HSE06 on r2SCAN+rVV10 geometries gives a T-phase (P42/nmc) ZrO2 (001) film with 8 layers of metal ions and vacuum on both sides (Miller indices refer to a 3.6 × 3.6 × 5.2 Å cell, 2 O per 26 Å² cell on each surface replaced by 2 F each) (remark: not checked against measurements) a parent-crystal ΔE vs. bulk monoclinic (P21/c) of 95.3 meV per cation.
LAK ΔSCF on r2SCAN geometries predicts that an O atom (neighbours Ga at 1.79 Å (which has 4 O), In at 2.09 Å (6 O); 3.47 Å from the defect) at an O vacancy (charge +2; the missing O was bonded to 1 In, 1 Ga and 1 Zn; nearest metals In at 2.8 Å, Zn at 2.9 Å, Ga at 3.1 Å, In at 3.3 Å and Ga at 3.5 Å) in amorphous In-Ga-Zn oxide (In:Ga:Zn = 2:3:1) (remark: not checked against measurements; a learned potential made the glass; includes a lasting rearrangement of the glass; without the cell's charged background, about 0.2 eV higher per unit of positive charge) has an O 1s chemical shift in binding energy, referenced to the average of all O sites in the defect-free film of -0.39 eV.
HSE06 on r2SCAN geometries predicts that an O atom (bonded to 3 In and 1 Zn at 1.95 to 2.25 Å) in amorphous In-Ga-Zn oxide (In:Ga:Zn = 4:2:3) (defect-free, quenched sample 2) (remark: such values missed their lab check; a learned potential made the glass) has a C_Q(¹⁷O) of 2.72 MHz.
CCSD(T)//ωB97X-D3(BJ) predicts that the MoO⁺ + OH⁻ channel in the electron-impact ion-pair dissociation of gas-phase MoO(OH) (remark: not checked against measurements; some of this molecule's thresholds have a large triples correction; a ground state's spin is unsure) has a thermochemical reaction threshold ΔE(0 K) of 10.66 eV.
r2SCAN+rVV10 predicts that the reaction Sb (adatom) + Si (top layer) → Sb (top layer) + Si (adatom) (an adatom's exchange into the top layer) on clean Si(001)-2x1 with its in-plane lattice constant changed by −3.0% (2.22 nm² slab cell) (remark: not checked against measurements) has an E_act of 1.19 eV and a barrier for the reverse reaction of 1.31 eV.
ωB97X-D3(BJ) predicts that the transition state of the gas-phase ligand metathesis of WF6 with AlCl3 yielding WClF5 and AlCl2F (reaction step 1 of 2 on the singlet potential energy surface) has a tungsten–fluorine distance for the bond that the reaction cleaves of 1.97 angstrom, a Mayer bond order for the tungsten–fluorine bond that undergoes cleavage in the reaction of 0.63, an aluminum–chlorine distance for the bond that the reaction cleaves of 2.12 angstrom, a Mayer bond order for the aluminum–chlorine bond that undergoes cleavage in the reaction of 1.04, a r_W–Cl (bond formed during the reaction) of 3.31 angstrom and a W-Cl Mayer bond order (bond formed by the reaction) of 0.20.
HSE06 predicts that the Ge_Ga–O_N complex in wurtzite gallium nitride (global-minimum configuration found for each charge state) (remark: the pair may not be bound; its two charges lie on unlike sites or axes; not checked against measurements) has a charge-state transition level (+2/0) referenced to the VBM of 2.63 eV, a ∂(ε(+2/0) − E_VBM)/∂P of 10 meV/GPa and a pressure coefficient of the (+2/0) transition level relative to the conduction band, as depth below the CBM of 28 meV/GPa.
r2SCAN-D4//ωB97X-D3(BJ) gives the gas-phase dissociative electron attachment e⁻ + SH(NMe2) → S(NMe2)⁻ + H (remark: not checked against measurements) a thermochemical reaction threshold ΔE(0 K) of 1.71 eV.
r²SCAN gives a Ga atom (bonded to 4 O; 3.74 Å from the defect) at an O vacancy (charge 0; the missing O was bonded to 3 In and 1 Zn; nearest metals In at 1.7 Å, Zn at 1.7 Å, In at 2.3 Å, In at 2.6 Å and Ga at 3.6 Å) in amorphous InGaZnO4 (a-InGaZnO4) (remark: not checked against measurements; a learned potential made the glass; with the core hole its sign may differ) an initial-state Ga 1s core-level binding energy shift relative to the Ga average in the defect-free film of 0.35 eV and an initial-state gallium 1s core-electron binding energy minus that of the same atom without the defect of -0.03 eV.
harmonic transition-state theory on RPBE//rev-vdW-DF2 gives H loss from SiH3N(C(CH3)(NCH3))(CH3)* to give SiH2N(C(CH3)(NCH3))(CH3)* + H* on the Ru/Si-terminated (110) facet of RuSi (CsCl prototype) (remark: it probably has a faster way to split; no saddle was found on the path) a base-10 logarithm of the forward reaction rate constant in s⁻¹ at 200 °C of 6.5, a base-10 logarithm of the forward reaction rate constant in s⁻¹ at 300 °C of 7.7, a base-10 logarithm of the forward reaction rate constant in s⁻¹ at 400 °C of 8.5, a 300 °C reverse rate constant per site at unit coverages, log10(k/s⁻¹) of 5.5 and a log10 of the reactive sticking coefficient at 300 °C of -5.8.
r2SCAN+rVV10 predicts that polar orthorhombic (Pca21) Hf0.5Zr0.5O2 with Cr on 18.8% of the cation sites and compensating vacancies on 4.69% of the O sites (zero pressure, one Hf13Zr13Cr6O61 SQS) has an average AIM (Bader) charge of Cr of 1.87 e, an average AIM (Bader) charge of Hf of 2.71 e, an average AIM (Bader) charge of Zr of 2.68 e and an average AIM (Bader) charge of O of -1.33 e.
ωB97M-V/SMD//B3LYP-D4 predicts that the reaction in which H2O2 in water oxidizes the silicon–germanium bond of the SiGe model cluster Si(GeH3)3-GeH3 (3 additional explicit water molecules, 1 M etchant, stepwise oxidation) (remark: this method missed its lab check) has a G_rel of the reactant complex (RC) at 25 °C, with the infinitely separated reactants set to zero of 28.8 kJ mol⁻¹, a Gibbs activation energy ΔG‡ of TS1 measured from the separate reactants (2 H transfers with formation of the Si-O bond, 25 °C) of 110.8 kJ mol⁻¹, a free energy of the adduct intermediate relative to the isolated reactants at 25 °C of 110.2 kJ mol⁻¹, a Gibbs free energy change from the free reactants to the second transition state (Ge–O bond forms as the Si–Ge and O–O bonds break) at 25 °C of 135.3 kJ mol⁻¹ and a G(product complex) − G(separated reactants) at 25 °C of -381.0 kJ mol⁻¹.